Simulation summary

r2SCAN gives an NbOI2-type monolayer of HfOI2 (relaxed from a polar start) (remark: not checked against measurements; it has no polar well) a valence band edge Ev relative to the vacuum above the top surface of -5.896 eV and a vacuum-aligned CBM (top-side vacuum reference) of -4.342 eV.